| Compound | Case | Method | Shortest Hf–O bond [Å] | Maximum Hf–O bond length [Å] |
|---|---|---|---|---|
| hydroxylated (-111) surface of monoclinic HfO2 with 2.3 terminal and 2.3 bridging OH groups per nm² | surface Hf atom (bonded to 6 O; 1.9 Å below the surface's top heavy atom; one of 6 alike) | r2SCAN+rVV10 | 1.98 | 2.24 |